HSEsol gives CuPt-ordered Ga2AsP in R3m a calculated direct gap E_g^dir of 1.89 eV, a volumetric mass density of 4.84 g/cm³ and a ΔE vs. competing phases of 10 meV/atom. When GaP0.5As0.5 (alloy, F-43m) is measured, the smallest direct gap is 2.04 eV (polycrystal, 1e+17 carriers per cm³, 300 K, electroreflectance).

hybrid DFT (HSE06) gives Tb5O4(SeO3)2Cl3 in C2/m (remark: 4f levels left out) a calculated direct gap E_g^dir of 5.68 eV.

DFT (r2SCAN) gives Cs1 Ir1 S2 in P6₃/mmc, hexagonal a calculated direct gap E_g^dir of 1.60 eV.

hybrid DFT (HSE06) predicts that O6 Ra3 Sn1 in Cmmm, orthorhombic has a calculated direct gap E_g^dir of 3.89 eV, a volumetric mass density of 8.36 g/cm³ and a ΔE vs. competing phases of 40 meV/atom.

hybrid DFT (HSE06) gives Bi1 F1 Hg1 O1 Se1 in P4/nmm, tetragonal a calculated direct gap E_g^dir of 2.28 eV.

hybrid DFT (HSE06) predicts that Cu1 I2 O2 Ta1 in Cmcm, orthorhombic has a calculated direct gap E_g^dir of 0.70 eV.

hybrid DFT (HSE06) gives Li1 O6 Ti2 V2 in C2/m, monoclinic a calculated direct gap E_g^dir of 1.74 eV and a volumetric mass density of 4.60 g/cm³.

DFT-PBE gives Mn2 O6 Sn1 in P4₂/mnm, tetragonal a calculated direct gap E_g^dir of 0.76 eV.

hybrid DFT (HSE06) gives Bi1 F6 Na1 Tl2 in C2/m, monoclinic a calculated direct gap E_g^dir of 5.28 eV.

hybrid DFT (HSE06) gives Bi2HfTeO7 in P1 a calculated direct gap E_g^dir of 3.76 eV.

r2SCAN+rVV10 gives RbAsO2 in Pbcm a calculated direct gap E_g^dir of 4.24 eV.

hybrid DFT (HSE06) gives Ba1 Sb2 Zn2 in Pnma, orthorhombic a calculated direct gap E_g^dir of 0.22 eV.

hybrid DFT (HSE06) gives LuAlO₃ (LuAP) in Imma, orthorhombic a calculated direct gap E_g^dir of 6.25 eV.

r2SCAN+rVV10 predicts that Ag1 Cd1 Cl6 La1 in P-3, trigonal has a calculated direct gap E_g^dir of 3.01 eV.

hybrid DFT (HSE06) gives H1 La3 O5 Sb1 in R3m, rhombohedral a calculated direct gap E_g^dir of 1.88 eV.

hybrid DFT (HSE06) gives HfPtSn in F-43m a calculated direct gap E_g^dir of 2.47 eV.